{"formula": "CdHgZn2Se4", "sg": "P3m1", "xc": "r2SCAN+D3(BJ)+SOC", "ΔHf [eV per atom]": -0.6}
{"formula": "SrN3Br", "sg": "P21/m", "xc": "PBEsol", "volume [Å^3/atom]": 18}
{"formula": "InGaSSe", "sg": "R3m", "xc": "HSE06+D3(BJ)", "me* [mₑ]": 0.17}
{"formula": "Ru2Ir2Co", "sg": "Immm", "xc": "r2SCAN", "magnetic moment [μ_B/atom]": 0.4}
{"formula": "Ba2MgSe2I2", "sg": "I4/mmm", "xc": "LAK", "ΔHf [eV per atom]": -2.0}
{"formula": "Co7In", "sg": "Fm-3m", "xc": "r2SCAN", "lowest Γ-point phonon frequency excluding acoustic modes (imaginary reported as negative) [cm^-1]": 94.75}
{"formula": "SrMgAl4", "sg": "P6/mmm", "case": "-2% axial strain in the [11-20] direction", "xc": "vdW-DF-cx", "theoretical band-gap energy [eV]": 0.0}
{"formula": "Y2CuZnAs2O2", "sg": "P-4m2", "case": "+0.8% (110) biaxial strain", "xc": "LDA", "D(E) averaged from about 0.2 eV below to about 0.2 eV above EF [states/eV per atom]": 0.188, "strain energy [meV atom⁻¹]": 1.047, "average in-plane stress (tensile positive) [GPa]": 1.308}